First-principles data

With PBE, we obtain for Sm₂Fe₃As₄ in Ibam a volume of 17.6 Å3/atom.
Calculations on iron trigallide in P4₂/mnm (under biaxial strain of +2.4% in the (001) plane) with r2SCAN yield an E(ε) − E(0) of 10.59 meV atom⁻¹ and an avg. in-plane stress (+ = tension) of 4.471 GPa.
Calculations on Cd₂ZnTe₃ in Cm (atomic ordering with Cm symmetry) with PET-MAD-S 1.6+D3(BJ) (machine-learned potential) yield a B_0 of 43 GPa.
With PET-OMat-S+D3(BJ) (machine-learned potential), we obtain for Al2SeS in P-6m2 a B_0 of 32 GPa.